Simulation summary

Compound	Symmetry	System	Method	Result
Mg3Bi2S2Cl8	C2/m	-	PET-OMAD-S+D3(BJ) (machine-learned potential)	minimum optical phonon frequency ω$_{min}$ at the Γ point (imaginary modes negative) -46.56 cm^-1
Mn3Fe3Sn2	P-6m2	-	PET-OMat-S (machine-learned potential)	minimum optical phonon frequency ω$_{min}$ at the Γ point (imaginary modes negative) 106.0 cm^-1
SiGe	P6$_{3}$mc	ε$_{biax}$ = -4.5% in the (11$\bar{2}$0) plane, all other strains zero	PET-OMAD-S (machine-learned potential)	minimum optical phonon frequency ω$_{min}$ at the Γ point (imaginary modes negative) 42.74 cm^-1
alpha-Li$_{2}$O	-	ε$_{biax}$ = +2% in the (111) plane, all other strains zero	rigid-ion Morse (force field)	minimum optical phonon frequency ω$_{min}$ at the Γ point (imaginary modes negative) 439.4 cm^-1
W$_{3}$MoO$_{12}$	Pmm2	-	PET-OMat-S (machine-learned potential)	minimum optical phonon frequency ω$_{min}$ at the Γ point (imaginary modes negative) -73.92 cm^-1
IrCo$_{2}$PdSi$_{8}$	P4/mmm	-	MACE-MPA-0 (machine-learned potential)	minimum optical phonon frequency ω$_{min}$ at the Γ point (imaginary modes negative) 67.40 cm^-1
Na$_{2}$TaNbO$_{6}$	R$\bar{3}$	-	GGA-PBEsol	minimum optical phonon frequency ω$_{min}$ at the Γ point (imaginary modes negative) -112.2 cm^-1; one-third of the trace of the high-frequency dielectric tensor 5.710; direction-averaged n(0) 2.390; signed birefringence (n$_{ε}$ − n$_{ω}$) 0.025
ZrPtGe	F$\bar{4}$3m	-	PET-MAD-S 1.6 (machine-learned potential)	minimum optical phonon frequency ω$_{min}$ at the Γ point (imaginary modes negative) 179.2 cm^-1